Calculated properties

1. TiNbSi4 (No. 11): MS2 (remark: doubtful: it includes the strain energy of another functional's geometry) formation energy -0.35 eV/atom
2. PdAu (No. 166): GGA-PBEsol formation energy -0.06 eV/atom
3. Ba2SrHf2TiO9 (No. 65): r²SCAN formation energy -3.64 eV/atom
4. ZrSiSe (No. 129): PET-OMAD-S (machine-learned potential) formation energy -1.19 eV/atom
5. In3Al3As5P (No. 8): PET-OMAD-S (machine-learned potential) formation energy -0.31 eV/atom
6. GeBi2Te4 (No. 160): DFT-LDA formation energy -0.15 eV/atom [expt.: GeBi2Te4 (R-3m): formation enthalpy = -149.8 kJ/mol (298 K, EMF)]
7. Ta8B3C (No. 89): GGA-PBEsol formation energy -0.47 eV/atom
8. BiSbSe3 (No. 62): optB86b-vdW (remark: doubtful: it includes the strain energy of another functional's geometry) formation energy -0.31 eV/atom
9. Al5InP3As3 (No. 1): GGA-PBE formation energy -0.50 eV/atom
10. CoNiGe2 (Pmn21): r²SCAN formation energy -0.18 eV/atom
11. CsRbH2 (R-3m): MACE-MPA-0 (machine-learned potential) formation energy -0.21 eV/atom
12. InAlS3 (No. 161): GGA-PBEsol formation energy -0.83 eV/atom
13. MoSSe (P63mc): PBE+D3(BJ) formation energy -0.85 eV/atom
14. Zr2Ti3Nb (No. 187): GGA-PBEsol formation energy 0.11 eV/atom
15. Hf2TiSnS8 (No. 6), two-dimensional (2D) nanosheet, 1-layer slab: SevenNet-0 (machine-learned potential) (remark: doubtful: it includes the strain energy of another functional's geometry) formation energy -1.20 eV/atom
16. CoPt2CuAl8 (No. 65): GGA-PBE formation energy -0.42 eV/atom